First-principles data

1. α-cristobalite SiO2(101) slab with single (Q3) silanols at a coverage of 4.9 nm⁻², O atom (in C9H22O4V; bonded to H and V; accepting 2 H bonds from O, donating an H bond to O) of the adsorbed product of the step O-H* + VO(OiPr)3 → O-V(OH)(OiPr)3*, θ = 0.61 nm⁻²: r²SCAN on r²SCAN+rVV10 geometries (remark: the product may have lower forms) O Bader charge (ground state) -1.24 e, Q_Bader of O (final state, incl. core-hole charge) -0.82 e, gain in QTAIM electron population of the adsorbate due to the core hole (exaggerates the charge transfer) 0.16